Calculated properties

With DD-PBE0 on HSE06 geometries, we obtain for the Nᵢ–Nᵢ complex in 4H-silicon carbide (4H polytype, charge +1, spin 1/2, about C1 symmetry, nucleus: C with 4 Si at 1.79 to 1.90 Å, 2.81 Å from the atom with the most spin) (remark: this charge is never the stable one) an A_iso(¹³C) of 17.7 MHz, a ¹³C anisotropic hyperfine parameter b (A∥ = a + 2b) of 3.74 MHz and a Voronoi spin population of the atom of 0.032 electrons.